Calculated properties

- F6LiTlZr [P-31c, no. 163]: r2SCAN occupation n_2p per F atom 5.6, centre of gravity of the occupied F 2p states with respect to the top of the valence band -2.71 eV
- In4SnTe7 [Pmn21], 119Sn Mössbauer spectrum: r2SCAN+rVV10 Sn Mössbauer shift δ (w.r.t. CaSnO3 or SnO2) 3.28 mm/s, quadrupole splitting ΔE_Q of Sn 1.01 mm/s, V_zz(Sn) -11.4 ×10²¹ V/m², EFG asymmetry (Sn) 0.70